{"formula": "a Si dangling bond (backed by three Si) near the interface of HfO2 on Si(001)", "case": "0.7 Å into the Si from interface 2, the lower (001) face of Si against HfO2, total charge 0, reaction: among the atoms of Si-H + HCl, a step that breaks Si-H, O-H and Hf-Cl and forms Si-Cl, Hf-Cl, Hf-H and H-H", "xc": "RPBE", "remark": "one path at one site in one model; a more direct path may be much lower; not checked against measurements", "transition-state energy relative to the isolated neutral passivated site and gas-phase HCl [eV]": 1.98}